Simulation summary

Compound	System	Theory	Rise of the I (at 23.68 fs) [Å]	Rise of the I (at 51.5 fs) [Å]	Rise of the I (at 87.27 fs) [Å]	Rise of the I (at 131 fs) [Å]	Rise of the I (at 178.69 fs) [Å]
Si(111), with one H on each top Si atom, then modified (H replaced by I: 7.8 per nm²)	recoil ejection of I from the surface, kick along the outward normal to the I atom, which has 1 I-Si bond to the surface and is outermost, 1.15 nm² cell at 0 K, one trajectory after a recoil of 3.238 eV	r2SCAN molecular dynamics	0.50	1.01	1.53	2.04	2.51